rev-vdW-DF2 run on Ta(CH₃)₃Cl₂/Al₃Ta(110) (Al termination, CH₃ precoverage 7.2 nm⁻²), cell cross-section 1.4 nm^2 (remark: the layer has a lower arrangement that the search missed) finished: longest Ta-C bond length in the adsorbate = 2.15 Å, longest Ta-Cl bond length in the adsorbate = 2.33 Å